Computed values

compound  space group  case  functional  remark  result
cubic OsAl  Pm$\bar{3}$m, no. 221  vacancy-mediated migration of cobalt, replacing aluminum, with an aluminum-site vacancy as its partner  PBEsol on r²SCAN geometries  not checked against measurements; an upper bound; activation energies built on it missed their lab check  migration barrier in all three dimensions 4.07 eV; maximum saddle-point energy of the dopant-moving jumps, with the lowest dopant–vacancy pair as zero 1.99 eV
hexagonal MoC  P$\bar{6}$m2, no. 187  vacancy-mediated migration of iridium, replacing carbon, with a carbon-site vacancy as its partner  r²SCAN  not checked against measurements; an upper bound; activation energies built on it missed their lab check  in-plane migration barrier, (001) plane 3.24 eV; upper bound on the migration barrier for three-dimensional diffusion 4.48 eV; maximum saddle-point energy of the dopant-moving jumps, with the lowest dopant–vacancy pair as zero 1.55 eV